{"formula": "LiN3·H2O", "sg": "P63/mcm", "xc": "HSE06 hybrid DFT", "calculated least direct gap [eV]": 5.01, "calculated band gap with spin-orbit coupling [eV]": 5.01}
{"formula": "Nb2Pd3Cu", "sg": "P4/mmm", "xc": "r2SCAN meta-GGA", "colour CIELAB (L*)": 82, "colour CIELAB (a*)": 2, "colour CIELAB (b*)": 6, "colour CIELAB (C*)": 6}
{"formula": "Li2O4Rb2Rh", "sg": "C2/m", "xc": "r2SCAN meta-GGA", "magnetic moment [μB/atom]": 0.1}
{"formula": "MnFeSn4", "sg": "I422", "xc": "r2SCAN meta-GGA", "volume [Å³/atom]": 20}
{"formula": "Au4LaSn12", "sg": "Im-3", "xc": "r2SCAN meta-GGA", "interband ε2 (0.5 eV)": 39, "interband ε2 (0.75 eV)": 50, "interband ε2 (1 eV)": 47, "interband ε2 (1.25 eV)": 68, "interband ε2 (1.5 eV)": 58, "interband ε2 (2 eV)": 38}
{"formula": "YMg2Al", "sg": "P4/mmm", "xc": "r2SCAN meta-GGA", "resistivity times mean free path along worst axis [×10⁻¹⁶ Ω m²]": 19.0}
{"formula": "AcLaO2Te", "sg": "I4mm", "xc": "r2SCAN shifted to the HSE06 gap with spin–orbit coupling", "onset of direct absorption at 1 per μm [eV]": 2.77, "calculated onset above band gap [eV]": 0.12, "onset of direct absorption at 10 per μm [eV]": 3.25, "direct absorption at 589 nm [per μm]": 0.00, "efficiency of an ideal solar cell 0.5 μm thick by direct absorption [%]": 6.9}
{"formula": "BaCl8SnZn2", "sg": "P-3", "xc": "r2SCAN+rVV10", "field gradient Vzz (Ba) [×10²¹ V/m²]": -1.73, "field gradient's asymmetry (Ba)": 0.00, "quadrupole coupling size (Ba) [MHz]": 9.84, "highest NQR line (Ba) [MHz]": 4.92, "field gradient Vzz (Zn) [×10²¹ V/m²]": 0.13, "field gradient's asymmetry (Zn)": 0.00}
{"formula": "Br6NiRbRh", "sg": "P312", "xc": "r2SCAN+U+rVV10", "electrons per atom (filled shells, Br 4p)": 5.4, "band centre from the valence band top (filled shells, Br 4p) [eV]": -2.23}
{"formula": "PdRhSb", "sg": "P4/nmm", "xc": "r2SCAN meta-GGA", "interband ε2 (0.5 eV)": 15, "interband ε2 (0.75 eV)": 16, "interband ε2 (1 eV)": 21, "interband ε2 (1.25 eV)": 32, "interband ε2 (1.5 eV)": 55, "interband ε2 (2 eV)": 25}
{"formula": "NiSn2Y8", "sg": "C2/m", "xc": "r2SCAN meta-GGA", "states at the Fermi level [per eV per atom]": 0.78}
{"formula": "Cu5Zn", "sg": "C2/m", "xc": "r2SCAN meta-GGA", "plasma frequency [eV]": 8.46, "rms Fermi velocity [×10⁵ m/s]": 10.8, "resistivity times mean free path [×10⁻¹⁶ Ω m²]": 7.63, "lowest plasma frequency [eV]": 8.27, "highest plasma frequency [eV]": 8.58, "resistivity times mean free path along best axis [×10⁻¹⁶ Ω m²]": 7.47}